First-principles data

compound  system  method  remark  mean size of the quadrupole coupling C_Q of ¹⁷O (over all) [MHz]  mean size of the quadrupole coupling C_Q of ¹⁷O (over the 18 bonded to 3 metals) [MHz]  mean size of the quadrupole coupling C_Q of ¹⁷O (over the 71 bonded to 4 metals) [MHz]
amorphous indium zinc oxide with an atomic In:Zn ratio of 1:1  90 O atoms, melt-quench model no. 1, without defects  LAK on r²SCAN geometries  such values missed their lab check; a learned potential made the glass  2.39  3.94  2.01